Calculated properties

SevenNet-0 (machine-learned potential) predicts that Sn$_{6}$TeSe (#47) (1 + 1 superlattice) has a heat of formation of -0.2 eV per atom. PET-OMat-S (machine-learned potential) gives MgZrNi$_{4}$ intermetallic (#216) a heat of formation of -0.4 eV per atom. r2SCAN predicts that copper indium antimonide (Cu$_{4}$InSb) (#216) has a heat of formation of 0.1 eV per atom. HSE06 predicts that La$_{2}$Lu$_{2}$SiGeO (#123) (2 + 2 superlattice) has a heat of formation of -1.5 eV per atom. TM gives Ge$_{2}$BiAsSe$_{2}$ (#8) (1 + 1 superlattice) (remark: doubtful: it includes the strain energy of another functional's geometry) a heat of formation of -0.1 eV per atom. PBEsol gives W4RuRhAg2 (P4/mmm) (1 + 1 superlattice) a heat of formation of 0.4 eV per atom. r2SCAN gives vanadium boride (VB) (#62) a heat of formation of -0.9 eV per atom. In the lab, VB (Cmcm) shows a formation enthalpy of -138.49 kJ/mol (298 K). MS0 gives RhIn$_{2}$ intermetallic (#225) (remark: doubtful: it includes the strain energy of another functional's geometry) a heat of formation of -0.3 eV per atom.